We ran ωB97M-V//ωB97X-D3(BJ) on the gas-phase dissociation RhHF2 → RhF2 + H (remark: not checked against measurements) and found that its dissociation energy at 0 K is 1.99 eV.
We ran a collision-limit estimate on r²SCAN-D4//PBE0-D3(BJ) on the gas-phase reaction LaCp2(vinyl) → LaCp2 + vinyl (remark: not checked against measurements) and found that its log10 k_∞ (s⁻¹), upper bound, 200 °C is -15.3, its log10 k_∞ (s⁻¹), upper bound, 300 °C is -9.5 and its log10 k_∞ (s⁻¹), upper bound, 400 °C is -5.4.